Calculated properties

formula, case, functional, remark, "infrared intensity (per cell, field normal to the surface) [km/mol]"
otherwise H-terminated Si(110), "band of the twist of SiH2 bonded to Ge and Si (mixed with the rock of SiH3 bonded to Si; one mode per cell) at the reacting site after the step Si2H6(g) → Si2H5* + H* (at two bonded surface atoms (bare Ge and bare Ge)), in-plane cell area of 1.3 nm²", PBEsol, not checked against measurements; the product may have lower forms, 1.4
low-cristobalite SiO₂(101) (single-silanol coverage: 4.9 nm⁻²), "band of the torsion of OH bonded to Si (one mode per cell) at the reacting site after the step O-SiH3* + H2O → O-SiH2(OH)* + H2 (earlier: SiH3(NiPr2) binds at O-H and loses NiPr2 as HNiPr2), in-plane cell area of 1.6 nm²", PBEsol, "not checked against measurements; the product may have lower forms; less sure, as it couples to atoms that were held", 27